| Crystal | Symmetry | System | Method | DOS within ~0.4 eV of EF [states/eV per atom] |
|---|---|---|---|---|
| Ga₆IrBa | P4/mmm, #123 | neutral Ga on the Ir site, periodic cell with 32 atoms | r2SCAN+SOC | 0.323 |
| Zr₃Fe₂Si₄ | C2/m, #12 | - | DFT-PBEsol | 0.567 |
| Bi₂CuPd₉ | P4/mmm, #123 | In replacing Pd (site 4 of 4), 1/18 substitution | DFT-HSE06 | 0.247 |
| In₅Rh | Pmma, #51 | neutral N interstitial, periodic cell with 24 atoms | vdW-DF2 | 0.389 |
| TaNbCAs | P-3m1 | Sn substituting for As, 1 in 8 | rMS-RPBEl | 0.334 |
| PdSe | R3m, #160 | neutral Se vacancy, periodic cell with 30 atoms | DFT-PBEsol | 0.481 |
| Zn₂AgSc | Fm3̄m, #225 | neutral Sc on the Ag site, periodic cell with 32 atoms | DFT-HSE06 | 0.331 |
| InNi₅Te | P4/mmm, #123 | neutral In vacancy, periodic cell with 28 atoms | HSE12s | 0.336 |